crystal & space group & case & functional & remark & result \\
\hline
Al3Sc & Pm-3m & free-standing 1.18 nm thick (111) film, 5 atomic layers, with 3.5 N atoms/nm² adsorbed in an ordered layer on the top face & PBEsol on rescaled r2SCAN geometries & not checked against measurements & nitrogen adsorption energy ΔE$_{ads}$ per adatom (referenced to ½ N$_{2}$, negative if favorable, without zero-point correction) -1.30 eV \\
rutile GeO$_{2}$ & - & RTA, 300 K & PBEsol (partly with r2SCAN force constants) + Boltzmann transport (3- and 4-phonon and isotope scattering) & - & upper cutoff frequency for 10% of the cumulative phonon thermal conductivity 1.1 THz; upper cutoff frequency for 50% of the cumulative phonon thermal conductivity 4.0 THz; upper cutoff frequency for 90% of the cumulative phonon thermal conductivity 9.1 THz \\
NF$_{3}$ on the Ru(0001) surface covered by one monolayer of H occupying fcc threefold hollows & - & non-dissociative adsorption, θ = 0.99 nm⁻² & r2SCAN+rVV10 & - & net charge of the adsorbed species by Bader partitioning -0.02 e; adsorption-induced work function change -0.13 eV \\
an O vacancy near the interface of amorphous SiO2 on amorphous InGaZnO4 & - & 3.3 Å into the amorphous InGaZnO4 from interface 1, at a site bonded to 1 Ga + 1 In + 2 Zn & r²SCAN & one site in one model; a metastable level in HSE06; the glass itself may hold the carrier; includes a wider rearrangement of the stack; the same calculation in HSE06 missed its lab check & ε(+1/0) − E$_{VBM}$, a-InGaZnO$_{4}$ 1.15 eV \\
Si:Ga (Fd-3m, [Ga] = 2.3×10²⁰ cm⁻³, 0.463% of Si sites) & - & neutral dopants arranged periodically, fixed undoped r2SCAN cell, without spin-orbit interaction & LAK on r2SCAN geometries & the same calculation in HSE06 missed its lab check & calculated ΔE$_{g}$ on doping (host-like band edges) -0.042 eV \\
amorphous InGaZnO4 (cooled at 270 K/ps) & - & O atom (bonded to 2 In and 2 Zn; 3.55 Å from the defect) at interstitial H (charge -1; as a hydroxyl; nearest metals Zn at 2.6 Å, In at 2.6 Å, In at 2.7 Å, Ga at 3.0 Å and In at 3.4 Å) & HSE06 on r2SCAN geometries & such values missed their lab check; a learned potential made the glass; metals trap two of the electrons, and in HSE06 such forms are almost never as stable as charge +1 & C_Q(¹⁷O) 3.15 MHz \\
amorphous In-Ga-Zn-O (In:Ga:Zn = 2:1:1) & - & In atom (with a share of the trapped electrons; neighbours O at 2.15, 2.20, 2.31 and 2.42 Å; nearest metal In at 2.81 Å; 1.83 Å from the defect) at an O vacancy (charge 0; the missing O was bonded to 2 In and 2 Zn; nearest metals In at 1.3 Å, In at 1.8 Å, Zn at 2.3 Å, Zn at 2.7 Å and Ga at 3.5 Å) & LAK ΔSCF on r2SCAN geometries & not checked against measurements; a learned potential made the glass; includes a lasting rearrangement of the glass & ΔBE(In 3d) relative to the In mean in the defect-free film 0.16 eV \\
gas-phase reaction [InH]2 → 2 InH & - & - & a collision-limit estimate on CCSD(T)//PBE0-D3(BJ) & not checked against measurements & log10 of an upper bound on the high-pressure rate constant in s⁻¹ at 200 °C 3.5; log10 of an upper bound on the high-pressure rate constant in s⁻¹ at 300 °C 5.6; log10 of an upper bound on the high-pressure rate constant in s⁻¹ at 400 °C 7.1 \\
fragmentation of adsorbed CH$_{3}$NH$_{2}$ into CH$_{3}$ and NH$_{2}$ adspecies on Si-terminated t-WSi$_{2}$(112) & - & - & rev-vdW-DF2 & not checked against measurements & reaction energy with each species adsorbed separately -1.26 eV \\
the reaction Ir(C2H4)2(acac)* → Ir(C2H4)(acac)* + C2H4* on Ir(111) & - & acac: acetylacetonate & harmonic transition-state theory on optB88-vdW//rev-vdW-DF2 & the same calculation in rev-vdW-DF2 missed its lab check on barriers; it probably has a faster way to split; DFT didn't follow the whole path & log10 of the forward rate coefficient in s⁻¹ at 200 °C 8.2; log10 of the forward rate coefficient in s⁻¹ at 300 °C 9.0; log10 of the forward rate coefficient in s⁻¹ at 400 °C 9.6; log10 of the backward rate constant in site⁻¹ s⁻¹ at 300 °C and unit coverages 1.9; log10 of the fraction of gas-phase collisions with the surface that lead to reaction at 300 °C 0.0 \\
B-doped wurtzite GaN with B on 8.33% of cation sites & - & (0001) film, -1% biaxial strain, Ga$_{44}$B$_{4}$N$_{48}$ SQS cell, homogeneous polarization switching via the h-BN-like structure & r²SCAN & not checked against measurements & polarization reversal barrier 502.7 meV per formula unit; energy of the polarization-reversed state with respect to the starting state, for a fixed dopant arrangement -0.1 meV per formula unit \\
aqueous cleavage of the Si-F bond of Si(OH)3-F by HO2⁻ (keeping its O-O bond) & - & microsolvated by 3 extra waters, 1 mol/L etchant, associative route & LC-ωPBE-D3(BJ)/SMD//B3LYP-D4 & this method missed its lab check & Gibbs free energy barrier at 25 °C (largest rise from the reactants or any preceding minimum) 34.3 kJ mol⁻¹; lg(k/s⁻¹) per bond from Eyring theory at 25 °C and c(etchant) = 1 mol/L 6.8 \\
amorphous In-Ga-Zn-O (In:Ga:Zn = 3:1:1) & - & Ga atom (bonded to 4 O; 3.41 Å from the defect) at an O vacancy holding two H (charge +2; as one H on metal and a hydroxyl; the missing O was bonded to 1 In and 3 Zn; nearest metals In at 2.0 Å, Zn at 2.1 Å, Zn at 2.3 Å, Zn at 2.8 Å and Zn at 3.1 Å) & r²SCAN & such values missed their lab check; a learned potential made the glass & nuclear quadrupole coupling constant C_Q of ⁷¹Ga -21.0 MHz; quadrupolar asymmetry parameter η$_{Q}$ 0.69 \\
HfZrO$_{4}$ & Cmmm & germanium incorporated on the zirconium sublattice ($\mathrm{Ge_{Zr}}$) & r2SCAN with HSE06 band edges & the host's gap may be too narrow & (0/2-) transition level above the valence band 3.91 eV; (0/2-) transition level below the conduction band 1.39 eV \\
aqueous-phase ligand substitution [Cu(H$_{2}$O)$_{6}$]²⁺ + C$_{5}$H$_{7}$NO$_{4}$²⁻ → [Cu(C$_{5}$H$_{7}$NO$_{4}$)(H$_{2}$O)$_{3}$] + 3 H$_{2}$O & - & ligand, in any protonation state: L-glutamate & ωB97M-V/C-PCM//B3LYP-D4 with no outer waters & the same calculation in ωB97M-V/SMD missed its lab check & log K for binding at 25 °C 31.0 \\
dissociative electron attachment to gas-phase AlFBr$_{2}$ yielding Br⁻ and AlFBr & - & - & r2SCAN-D4//ωB97X-D3(BJ) & not checked against measurements & thermochemical threshold E$_{th}$(0 K) 0.85 eV \\
polar orthorhombic (Pca21) Hf$_{0.5}$Zr$_{0.5}$O$_{2}$ with Al on 12.5% of the cation sites and compensating vacancies on 3.12% of the O sites & - & zero external stress, one Hf$_{14}$Zr$_{14}$Al$_{4}$O$_{62}$ SQS supercell, one domain, index 1 for the long axis and 3 for the polar axis, pointing along P relative to fluorite & r2SCAN+rVV10 & not checked against measurements; the polar phase is strongly distorted; a more distorted form of the stress-free polar phase is lower; linear only in small strains & elastic stiffness C$_{44}$ 74 GPa; elastic stiffness C$_{55}$ 38 GPa; elastic stiffness C$_{66}$ 73 GPa \\
a shorted capacitor of tetragonal (P4mm) BaTiO3 (001) between RuO2-ended SrRuO3(001) electrodes & - & 25 cation planes thick, ending in BaO, cubic perovskite SrRuO3 strained to fit the film, abrupt single-domain model, at the interface that the polarization points toward & r2SCAN+rVV10 & not checked against measurements & 2D density of Ba(film)···Ru(electrode) close contacts 25.4 per nm²; shortest contact distance between film Ba and electrode Ru atoms 3.41 angstrom; average contact length d$_{avg}$ from barium in the film to ruthenium in the electrode 3.41 angstrom; 2D density of Ba(film)···Sr(electrode) close contacts 6.4 per nm²; shortest contact distance between film Ba and electrode Sr atoms 3.92 angstrom; average contact length d$_{avg}$ from barium in the film to strontium in the electrode 3.92 angstrom \\
RhSi & P2$_{1}$3 & Rh lattice sites left vacant at random, 6.2 defects per 100 lattice sites, i.e. 12% of the Rh sublattice & GGA-PBEsol & - & density of states at the Fermi level 0.21 states/(eV atom) \\
HfSi(210) surface reaction HCN* → CH* + N* (Si-terminated slab, cell edges b < c < a) & - & - & RPBE//rev-vdW-DF2 & not checked against measurements & reaction energy with each species adsorbed separately -0.84 eV \\
V_O near the orthorhombic Hf$_{0.5}$Zr$_{0.5}$O$_{2}$(100)/amorphous SiO$_{2}$ interface & - & interface 2, depth 3.3 Å into a-SiO$_{2}$, 2 silicon neighbors & HISS & one site in one model; the same calculation in HSE06 missed its lab check & position of the +2/0 level above the valence-band top of orthorhombic Hf$_{0.5}$Zr$_{0.5}$O$_{2}$ 2.12 eV \\
the reaction cyclo[C(CH3)(SiCl)CHCHCHCH]* → (MeCp)* + SiCl* on Si-terminated PtSi(011) (axes b < a < c) & - & - & harmonic transition-state theory on optB88-vdW//rev-vdW-DF2 & the same calculation in rev-vdW-DF2 missed its lab check on barriers; the surface itself rearranges; no saddle, as the path falls straight to the products & log10 of the forward rate coefficient in s⁻¹ at 200 °C 6.7; log10 of the forward rate coefficient in s⁻¹ at 300 °C 8.0; log10 of the forward rate coefficient in s⁻¹ at 400 °C 9.0 \\
bulk CaF2 & Fm-3m & etch reaction CaF2(s) + 2 HCl(g) → CaCl2(g) + 2 HF(g) & RPBE//r2SCAN+rVV10 & only r2SCAN+rVV10 has a lab check's verdict & ΔE$_{overall}$ per atom removed 2.86 eV \\
reaction HfF$_{4}$(PH$_{3}$)(g) + e⁻ → HfF$_{4}$⁻(g) + PH$_{3}$(g) & - & - & B2GP-PLYP-D3(BJ)//ωB97X-D3(BJ) & not checked against measurements & thermochemical threshold E$_{th}$(0 K) 0.10 eV \\
gas-phase dissociation SeCl(OMe)⁺ → Se(OMe) + Cl⁺ & - & - & ωB97M-V//ωB97X-D3(BJ) & not checked against measurements & D(0 K) 6.94 eV \\
the product complex of the gas-phase reaction Si(CH3)2(N(CH3)2)2 + SiH(OSiH3)3 → SiH(CH3)2(N(CH3)2) + Si(OSiH3)3(N(CH3)2) & - & singlet; second reactant: a molecular model of a hydride; surface modeled: silica & ωB97X-D3(BJ) & - & distance between the Si and N atoms whose bond is broken in the reaction 4.17 angstrom; Mayer bond order of the reaction's scissile Si–N bond 0.00; distance between the Si and H atoms whose bond is broken in the reaction 3.19 angstrom; Mayer bond order of the reaction's scissile Si–H bond 0.00; silicon–hydrogen distance for the bond that the reaction forms 1.49 angstrom; Mayer bond order for the silicon–hydrogen bond established in the course of the reaction 0.93 \\
the reaction cyclo[CH(SiCl2)CHCHCHCH]* → cyclo[CH(SiCl)CHCHCHCH]* + Cl* on Co/Si-terminated CoSi(100) & - & - & r2SCAN+rVV10//rev-vdW-DF2 & not checked against measurements; the slab's lower magnetic state isn't used & reaction energy with each species adsorbed separately -0.10 eV \\
P incorporated at one Si lattice site in the surface plane of NiSi(010) with mixed Ni–Si termination & - & indexed with b < a < c & rev-vdW-DF2 & run without spin, though it may be magnetic & P z-coordinate relative to the top atoms of the clean slab (positive towards vacuum) 0.08 angstrom; Δr(P) relative to the lattice site 0.09 angstrom; minimum P–Ni interatomic distance 2.21 angstrom; minimum P–Si interatomic distance 2.63 angstrom; atoms-in-molecules (AIM) charge of phosphorus -0.26 e; maximum host-atom displacement 0.07 angstrom \\
gas-phase ion-pair formation e⁻ + SeHMe → SeMe⁺ + H⁻ + e⁻ & - & - & PBE0-D3(BJ)//ωB97X-D3(BJ) & not checked against measurements & thermochemical threshold E$_{th}$(0 K) 11.31 eV \\
an extra Ir atom in amorphous Ta39Al14N47 & - & relaxed from the largest voids, mean over sites & r²SCAN & not checked against measurements; a learned potential made the glass; the glass settled further at some sites & E$_{sol}$ (ref. bulk Ir) 0.78 eV \\
tetragonal (P42/nmc) phase of HfO$_{2}$ doped with Y on 6.25% of cation sites, with 1.56% of the O sites vacant for charge compensation & - & in-plane lattice fixed to the polar phase's (001) plane at 0% biaxial strain, most stable orientation of this phase, one Hf$_{30}$Y$_{2}$O$_{63}$ special quasirandom structure & LDA & the same calculation in r2SCAN+rVV10 missed its lab check; the tetragonal cell is distorted, and is tetragonal only on average; linear only in small fields & direction-averaged clamped-strain static permittivity 32.9; static ε^S$_{33}$ in the film frame, with the fourfold axis in the film plane 37.0; smallest principal static relative permittivity, strain-clamped 21.1; middle eigenvalue of the static dielectric tensor at fixed strain 32.9; maximum principal static dielectric constant, strain-clamped 44.7 \\
otherwise chlorine-covered silicon (001)-(2×1) surface & - & reaction SiH2Cl2(g) → SiHCl2* + H* (dissociative adsorption) at the two atoms of one dimer (bare Si and bare Si), 2.36 nm² simulation cell & transition-state theory on HSE06-D3(BJ)//r2SCAN+rVV10 with a CCSD(T) cluster correction & r2SCAN+rVV10 missed its lab check on barriers & log10 r (r in s⁻¹ per free site), from the gas phase at 1 Torr and 400 °C 1.7; log10 r (r in s⁻¹ per free site), from the gas phase at 1 Torr and 600 °C 1.6; log10 r (r in s⁻¹ per free site), from the gas phase at 1 Torr and 800 °C 1.6; log10 r (r in s⁻¹ per free site), from the gas phase at 1 Torr and 1000 °C 1.6; log10[k(400 °C)/s⁻¹], starting from the adsorbed state 8.5; log10[k(600 °C)/s⁻¹], starting from the adsorbed state 9.4 \\